With PET-OMat-S (machine-learned potential), we obtain for SrGaB2O6 (R-3) (+0.5% biaxial strain in the (0001) plane) a lowest optical phonon at the zone centre (negative if imaginary) of 115.8 cm⁻¹.
With SevenNet-l3i5 (machine-learned potential), we obtain for MAX-phase Ta$_2$GaC (-1.2% biaxial strain parallel to (0001)) a lowest optical phonon at the zone centre (negative if imaginary) of 46.91 cm⁻¹.
With PET-MAD-S 1.6 (machine-learned potential), we obtain for ZrNbSb (I4/mmm, No. 139) (+2% biaxial strain parallel to (100)) a lowest optical phonon at the zone centre (negative if imaginary) of 75.55 cm⁻¹.
With PET-MAD-S 1.6 (machine-learned potential), we obtain for chalcopyrite silver indium telluride (external pressure of 1.5 GPa) a lowest optical phonon at the zone centre (negative if imaginary) of 16.78 cm⁻¹.
Calculations on NbIrNiZn (I-4m2) with PBEsol yield a lowest optical phonon at the zone centre (negative if imaginary) of 158.4 cm⁻¹.
With WC, we obtain for Mg4RhAg (P4/mmm) a lowest optical phonon at the zone centre (negative if imaginary) of 66.36 cm⁻¹.
Calculations on ordered In$_{0.5}$Al$_{0.5}$P (P3m1, No. 156) (external pressure of 1 GPa) with PET-OMat-S+D3(BJ) (machine-learned potential) yield a lowest optical phonon at the zone centre (negative if imaginary) of 68.89 cm⁻¹, a mean lattice thermal conductivity at 300 K of 33.83 W/(m K), a lattice thermal conductivity across the c axis at 300 K of 37.71 W/(m K), a lattice thermal conductivity along the c axis at 300 K of 26.05 W/(m K) and a mean lattice thermal conductivity at 300 K with a single isotope of each element of 33.93 W/(m K).
Calculations on CdHgZn2S4 (P-42m) with Stillinger-Weber (force field) yield a lowest optical phonon at the zone centre (negative if imaginary) of 95.16 cm⁻¹.
Calculations on PbCdSSe (C2/m, No. 12) with r2SCAN yield a lowest optical phonon at the zone centre (negative if imaginary) of 44.86 cm⁻¹.
Calculations on LiAlSe2 (I4/mcm) with PET-OMAD-S (machine-learned potential) yield a lowest optical phonon at the zone centre (negative if imaginary) of -110.6 cm⁻¹.
Calculations on beta-cristobalite silica (I-42d, No. 122) (under +1.5% shear between [110] and [001]) with PET-OMat-S+D3(BJ) (machine-learned potential) yield a lowest optical phonon at the zone centre (negative if imaginary) of 154.9 cm⁻¹.
With PET-OMat-S (machine-learned potential), we obtain for MgHg$_2$S$_3$ (Cc, No. 9) a lowest optical phonon at the zone centre (negative if imaginary) of 25.61 cm⁻¹.
With LDA, we obtain for hcp silver (P6$_3$/mmc, No. 194) (+2% biaxial strain parallel to (11-20), zero out-of-plane strain) a lowest optical phonon at the zone centre (negative if imaginary) of 59.62 cm⁻¹.
Calculations on aluminum nitride (R3m, No. 160) with r2SCAN yield a lowest optical phonon at the zone centre (negative if imaginary) of 145.0 cm⁻¹, a mean lattice thermal conductivity at 300 K of 230.6 W/(m K), a lattice thermal conductivity across the c axis at 300 K of 254.0 W/(m K) and a mean lattice thermal conductivity at 300 K with a single isotope of each element of 230.8 W/(m K). As measured, AlN (P63mc) has a thermal conductivity of 170 W/(m K) (packaging material). As measured, AlN (hexagonal, P63mc) has a thermal conductivity of 285 W/(m K).
With HSE06, we obtain for Ti$_3$Fe$_2$Zn (P4/mmm, No. 123) a lowest optical phonon at the zone centre (negative if imaginary) of 120.5 cm⁻¹.
Calculations on Ta$_4$AuC$_2$As (P-6m2, No. 187) with PET-OMat-S (machine-learned potential) yield a lowest optical phonon at the zone centre (negative if imaginary) of 61.83 cm⁻¹.